We ran vdW-DF on VCu [P2₁/m] and found that its volume per atom is 13.2 Å³/atom.

When ZrSn₂S₃Se₃ [P3m1] ([112̄0] axis strained uniaxially by -0.75%) is calculated with HSE06+D3(BJ), the volume per atom is 22.9 Å³/atom.

When SbGaSSe₂ [R3m] is calculated with optB88-vdW, the volume per atom is 26.4 Å³/atom.

When HfTiMoAg [P4mm] is calculated with TM, the volume per atom is 17.5 Å³/atom.